Calculated properties

r2SCAN+rVV10 predicts that V2TiTe6 (P-1) has a layer net moment of 2.8 μB per formula unit, a layer thickness between outermost nuclei of 3.61 Å, a layer spacing in the crystal of 6.92 Å and a shortest contact between layers of 4.00 Å.

r2SCAN+rVV10 gives VHfSe4 (P2/m) a layer net moment of 1.17 μB per formula unit, a layer thickness between outermost nuclei of 3.19 Å, a layer strain when freed of 0.0 %, a layer spacing in the crystal of 6.34 Å and a shortest contact between layers of 3.74 Å.

r2SCAN+rVV10 predicts that vanadium(IV) selenide (R-3m) has a layer net moment of 1.06 μB per formula unit, a layer thickness between outermost nuclei of 3.07 Å, a layer strain when freed of 0.0 %, a layer spacing in the crystal of 6.30 Å and a shortest contact between layers of 3.77 Å.

r2SCAN+rVV10 gives La4ZrN4 (R-3m) a layer net moment of 1.38 μB per formula unit, a layer thickness between outermost nuclei of 11.81 Å, a layer strain when freed of -0.6 %, a layer spacing in the crystal of 15.71 Å and a shortest contact between layers of 4.46 Å.

r2SCAN+rVV10 gives CoNiS4 (P2/m) a layer net moment of 0.36 μB per formula unit, a layer thickness between outermost nuclei of 2.51 Å, a layer spacing in the crystal of 4.69 Å and a shortest contact between layers of 2.97 Å.

r2SCAN+rVV10 gives CrPSe3 (P2_1/m) a layer net moment of 3 μB per formula unit, a layer thickness between outermost nuclei of 3.61 Å, a layer strain when freed of 0.0 %, a layer spacing in the crystal of 6.44 Å and a shortest contact between layers of 3.49 Å.

r2SCAN+rVV10 predicts that VTeSe (C2/m) has a layer net moment of 1.37 μB per formula unit, a layer thickness between outermost nuclei of 3.28 Å, a layer spacing in the crystal of 6.52 Å and a shortest contact between layers of 3.87 Å.

r2SCAN+rVV10 predicts that LiPu3Br8 (R-3m) has a layer net moment of 17 μB per formula unit, a layer thickness between outermost nuclei of 3.40 Å, a layer strain when freed of -0.9 %, a layer spacing in the crystal of 6.18 Å and a shortest contact between layers of 3.81 Å.

r2SCAN+rVV10 predicts that CrPSe2S2 (C2/m) has a layer net moment of 3 μB per formula unit, a layer thickness between outermost nuclei of 3.60 Å, a layer spacing in the crystal of 6.19 Å and a shortest contact between layers of 3.72 Å.

r2SCAN+rVV10 gives BiCuTi (Pmma) a layer net moment of 0.73 μB per formula unit, a layer thickness between outermost nuclei of 6.59 Å, a layer strain when freed of 0.0 %, a layer spacing in the crystal of 9.93 Å and a shortest contact between layers of 3.89 Å.

r2SCAN+rVV10 predicts that RuCu2Cl6 (R-3) has a layer net moment of 2 μB per formula unit, a layer thickness between outermost nuclei of 2.75 Å, a layer strain when freed of 0.4 %, a layer spacing in the crystal of 5.68 Å and a shortest contact between layers of 3.50 Å.

r2SCAN+U+rVV10 gives PtFeBr6 (C2/c) a layer net moment of 4 μB per formula unit, a layer thickness between outermost nuclei of 2.91 Å, a layer strain when freed of 0.0 %, a layer spacing in the crystal of 5.99 Å and a shortest contact between layers of 3.76 Å.